DFT results

Q: What does optB88-vdW give for MoSeTe [P-6m2, hexagonal]?
A: The elastic constant C13 is 17.59 GPa, the elastic constant C33 is 60.79 GPa and the elastic constant C44 is 15.96 GPa.

Task: estimate the r2SCAN meta-GGA result for AlGaIn2S6 [P-6m2, hexagonal].
Answer: elastic constant C13 49.40 GPa, elastic constant C33 154.6 GPa, elastic constant C44 44.47 GPa, Poisson's ratio (Hill average) 0.330, longitudinal speed of sound in a polycrystal 5.599 km/s and transverse speed of sound in a polycrystal 2.821 km/s

Q: What does DFT (PBEsol) give for TaZrC2 [R-3m]?
A: The elastic constant C13 is 172.7 GPa, the elastic constant C33 is 525.1 GPa, the elastic constant C44 is 233.3 GPa, the Poisson's ratio (Hill average) is 0.212, the longitudinal speed of sound in a polycrystal is 7.338 km/s and the transverse speed of sound in a polycrystal is 4.435 km/s.

Q: What does DFT (PBEsol) give for Al2PAs [R3m, rhombohedral]?
A: The elastic constant C13 is 42.19 GPa, the elastic constant C33 is 153.4 GPa, the elastic constant C44 is 37.39 GPa, the Poisson's ratio (Hill average) is 0.273, the Vickers hardness (empirical estimate) is 6.416 GPa and the longitudinal speed of sound in a polycrystal is 6.659 km/s.

Task: estimate the DFT (PBEsol) result for Al2CuIr [P4/mmm, tetragonal].
Answer: elastic constant C13 152.6 GPa, elastic constant C33 219.5 GPa, elastic constant C44 118.7 GPa, Poisson's ratio (Hill average) 0.302, longitudinal speed of sound in a polycrystal 5.455 km/s and transverse speed of sound in a polycrystal 2.906 km/s

Task: estimate the DFT (PBE) result for VHfO4 [I4_1md, tetragonal].
Answer: elastic constant C13 136.0 GPa, elastic constant C33 434.9 GPa, elastic constant C44 103.8 GPa, Poisson's ratio (Hill average) 0.293, longitudinal speed of sound in a polycrystal 6.848 km/s and transverse speed of sound in a polycrystal 3.702 km/s

Task: estimate the DFT (PBEsol) result for Al2CuRu [P4/mmm, tetragonal].
Answer: elastic constant C13 123.3 GPa, elastic constant C33 249.2 GPa, elastic constant C44 111.9 GPa, Poisson's ratio (Hill average) 0.270, longitudinal speed of sound in a polycrystal 6.480 km/s and transverse speed of sound in a polycrystal 3.638 km/s

Task: estimate the r2SCAN meta-GGA result for Zn2HfGe [P4/mmm, tetragonal].
Answer: elastic constant C13 75.48 GPa, elastic constant C33 161.8 GPa, elastic constant C44 62.11 GPa, Poisson's ratio (Hill average) 0.278, longitudinal speed of sound in a polycrystal 4.444 km/s and transverse speed of sound in a polycrystal 2.463 km/s

Q: What does DFT (PBEsol) give for HgSbO2 [R-3m, rhombohedral] (remark: doubtful: it relaxed to a cell whose proportions differ from the given one's by over 8%)?
A: The elastic constant C13 is 10.80 GPa, the elastic constant C33 is 23.60 GPa, the elastic constant C44 is 1.21 GPa and the Poisson's ratio (Hill average) is 0.379.

Q: What does DFT (PBE) give for AgSrSeCl [P4/nmm, tetragonal]?
A: The elastic constant C13 is 28.24 GPa, the elastic constant C33 is 51.01 GPa, the elastic constant C44 is 14.87 GPa, the Poisson's ratio (Hill average) is 0.322, the longitudinal speed of sound in a polycrystal is 3.380 km/s and the transverse speed of sound in a polycrystal is 1.734 km/s.

Q: What does PBEsol+D3(BJ) give for SnMg2SiO6 [R3, rhombohedral]?
A: The elastic constant C13 is 81.46 GPa, the elastic constant C33 is 265.9 GPa, the elastic constant C44 is 88.58 GPa, the Poisson's ratio (Hill average) is 0.256, the longitudinal speed of sound in a polycrystal is 7.918 km/s and the transverse speed of sound in a polycrystal is 4.532 km/s.

Q: What does r²SCAN+rVV10 give for HgCdTe2 [P4/mmm, tetragonal]?
A: The elastic constant C13 is 36.24 GPa, the elastic constant C33 is 96.71 GPa, the elastic constant C44 is 18.29 GPa, the Poisson's ratio (Hill average) is 0.323, the longitudinal speed of sound in a polycrystal is 3.222 km/s and the transverse speed of sound in a polycrystal is 1.648 km/s.